According to r2SCAN+rVV10, one N2 molecule in ZrSiO4 in non-crystalline form (at one cell's bottleneck, in a ring of 3 Zr, 4 Si and 7 O atoms, centred 1.59 Å from the nearest atom of the undisturbed glass, closest contact N to O 2.41 Å) (remark: a learned potential made the glass) has a distance covered in the barrier-crossing hop of 5.6 angstrom, a maximum net host-atom displacement Δr_max for the jump of 1.1 angstrom, an activation energy for that single hop out of the shallower well (coarser computational settings) of 1.10 eV and a saddle-point energy of that single hop relative to its lower-energy endpoint (lower-precision settings) of 2.78 eV.
At the r2SCAN+rVV10 level, one Kr atom in Nb2O5 in non-crystalline form (at one cell's bottleneck, in a ring of 6 Nb and 6 O atoms, centred 2.06 Å from the nearest atom of the undisturbed glass, closest contact Kr to O 2.77 Å) (remark: a learned potential made the glass; bonds of the glass change) shows a distance covered in the barrier-crossing hop of 6.8 angstrom, a maximum net host-atom displacement Δr_max for the jump of 0.6 angstrom, an activation energy for that single hop out of the shallower well (coarser computational settings) of 1.33 eV and a saddle-point energy of that single hop relative to its lower-energy endpoint (lower-precision settings) of 1.65 eV.
At the r2SCAN+rVV10 level, one Ne atom in GeSe2 in non-crystalline form (at one cell's bottleneck, centred 2.62 Å from the nearest atom of the undisturbed glass, closest contact Ne to Se 2.84 Å) (remark: a learned potential made the glass) shows a distance covered in the barrier-crossing hop of 4.5 angstrom, a maximum net host-atom displacement Δr_max for the jump of 0.5 angstrom, an activation energy for that single hop out of the shallower well (coarser computational settings) of 0.27 eV and a saddle-point energy of that single hop relative to its lower-energy endpoint (lower-precision settings) of 0.39 eV.